First-principles data

| crystal | case | theory | remark | average high-frequency dielectric constant ε∞ |
|---|---|---|---|---|
| Zr-doped tetragonal HfO2 (P42/nmc) with 75% of the cation sites substituted | fully relaxed, single Zr24Hf8O64 SQS | HSE06 | not checked against measurements | 4.67 |
| Si-doped tetragonal Hf0.5Zr0.5O2 (P42/nmc) with 6.25% of the cation sites substituted | +1% biaxial strain relative to the polar phase's (001) plane, lowest-energy orientation for this phase, one Hf15Zr15Si2O64 SQS cell | LDA | not checked against measurements; the tetragonal cell is distorted, and is tetragonal only on average | 5.16 |
| Si-doped tetragonal ZrO2 (P42/nmc) with 6.25% of the cation sites substituted | -2% biaxial strain relative to the polar phase's (001) plane, lowest-energy orientation for this phase, one Zr30Si2O64 SQS cell | r2SCAN | not checked against measurements | 4.95 |
| tetragonal (P42/nmc) ZrO2 with La on 12.5% of the cation sites and compensating vacancies on 3.12% of the O sites, with the dopants filling adjacent cation planes in turn, normal to the polar phase's c axis | stress-free, Zr28La4O62 cell | r2SCAN+rVV10 | not checked against measurements; the tetragonal cell is distorted, and is tetragonal only on average | 4.98 |
| polar Pca2₁ Hf0.5Zr0.5O2 containing Cd on 9.38% of cation sites together with compensating O-site vacancies on 4.69% of O sites | fully relaxed, single Zr15Hf14Cd3O61 SQS | r2SCAN+rVV10 | not checked against measurements; the polar phase is strongly distorted; a more distorted form of the stress-free polar phase is lower | 4.80 |
| monoclinic P21/c HfO2 with 3.12% anion-site N doping and 1.56% of O sites vacant for charge compensation | Hf32O61N2 periodic cell, no epitaxial constraint, relaxed lattice | LDA | not checked against measurements | 5.06 |
| polar Pca2₁ HfO2 containing Co on 6.25% of cation sites together with compensating O-site vacancies on 3.12% of O sites | fully relaxed, single Hf30Co2O62 SQS | r2SCAN | not checked against measurements | 4.67 |
| polar orthorhombic (Pca21) ZrO2 with Gd on 6.25% of the cation sites, Ge on 3.12% of the cation sites and compensating vacancies on 1.56% of the O sites | stress-free, one quasi-random Zr29Gd2GeO63 cell | r2SCAN+rVV10 | not checked against measurements | 4.95 |
| Cd-doped tetragonal (P42/nmc) HfO2 with Cd on 3.12% of cation sites and compensating vacancies on 1.56% of O sites | fully relaxed, single Hf31CdO63 SQS | LDA | not checked against measurements; the cell is held, and may deform if free | 5.19 |
| ZrO2 (polar orthorhombic, No. 29) doped with Al and W on 6.25% and 3.12% of the cation sites respectively | fully relaxed, single Zr29Al2WO64 SQS | HSE06 | not checked against measurements | 4.61 |
| tetragonal (P42/nmc) HfO2 with Gd on 12.5% of the cation sites and compensating vacancies on 3.12% of the O sites | clamped to the polar phase's (001) plane at 0% biaxial strain, in its own lowest orientation, one quasi-random Hf28Gd4O62 cell | LDA | not checked against measurements; the tetragonal cell is distorted, and is tetragonal only on average | 5.05 |
| La-doped tetragonal (P42/nmc) Hf0.75Zr0.25O2 with La on 12.5% of cation sites and compensating vacancies on 3.12% of O sites | fully relaxed, single Hf21Zr7La4O62 SQS | r2SCAN | not checked against measurements; the tetragonal cell is distorted, and is tetragonal only on average; nearer to cubic than to tetragonal | 4.75 |